Simulation summary

cubic perovskite CdTiO3; PBEsol; enthalpy of formation: -2.15 eV per atom [experiment: CdTiO3 (hexagonal, R-3): formation enthalpy = -1186.6 kJ/mol (298 K)]
Ta2GaC MAX phase; PET-OMAD-S (machine-learned potential); enthalpy of formation: -0.58 eV per atom